KCoCl3 [P63/mmc], (10-10)-oriented surface, film thickness 11.8 Å; vdW-DF2 (remark: doubtful: it includes the strain energy of another functional's geometry); surface energy 0.22 J m⁻²
V2WMo2 [R-3m], (10-11)-oriented surface, film thickness 10.8 Å; r2SCAN; surface energy 3.42 J m⁻²
BiF3 [Pnma], (100) surface, 13.0 Å film; PBEsol; surface energy 0.53 J m⁻²
ZrTa3Ga2 [Fmm2], (110)-oriented surface, film thickness 4.5 Å; r2SCAN; surface energy 2.09 J m⁻²
K4CdBi2 [R-3m], (11-20)-oriented surface, film thickness 6.1 Å; r²SCAN+SOC (remark: doubtful: it includes the strain energy of another functional's geometry); surface energy 0.22 J m⁻²
HfGa2 [Cmmm], (010)-oriented surface, film thickness 12.7 Å; PBEsol; surface energy 1.52 J m⁻²
WIr2Al [P4/mmm], (110)-oriented surface, film thickness 4.0 Å; PET-MAD-S 1.6 (machine-learned potential); surface energy 2.90 J m⁻²
VB3 [C2/m], (001)-oriented surface, film thickness 5.5 Å; PET-OMat-S (machine-learned potential); surface energy 2.82 J m⁻²
AcSCl [F-43m], (110)-oriented surface, film thickness 22.1 Å; r²SCAN+rVV10; surface energy 0.63 J m⁻²
CaNiGe [P4/nmm], (100) surface, 6.2 Å film; LDA (remark: doubtful: it includes the strain energy of another functional's geometry); surface energy 1.10 J m⁻²
MnNiCu2 [I-4m2], (100)-oriented surface, film thickness 3.6 Å; r²SCAN+rVV10 (remark: doubtful: it includes the strain energy of another functional's geometry); surface energy 2.11 J m⁻²
CoNi2Sn4 [C2/m], (110)-oriented surface, film thickness 11.3 Å; MACE-MPA-0 (machine-learned potential); surface energy 1.10 J m⁻²
TiTa2Ru5Al2 [P4/mmm], (101)-oriented surface, film thickness 12.1 Å; r²SCAN+rVV10 (remark: doubtful: it includes the strain energy of another functional's geometry); surface energy 3.43 J m⁻²
Pb3Sn2SeTe4 [I4/mmm], (100)-oriented surface, film thickness 8.9 Å; r2SCAN; surface energy 0.23 J m⁻²
Y3AsS2 [P-3m1], (10-10)-oriented surface, film thickness 6.8 Å; vdW-DF2 (remark: doubtful: it includes the strain energy of another functional's geometry); surface energy 1.12 J m⁻²
ScAu2Zn2Ga [P-3m1], (11-20)-oriented surface, film thickness 4.5 Å; PBEsol; surface energy 1.07 J m⁻²